[optB88-vdW//rev-vdW-DF2] reaction AlH3I(a) → AlH2I(a) + H(a) on Al-terminated γ-TiAl(110) (remark: the same calculation in rev-vdW-DF2 missed its lab check; a bond is so stretched that an adsorbate may be little more than its pieces): barrier height from the adsorbed reactant to the transition state = 0.19 eV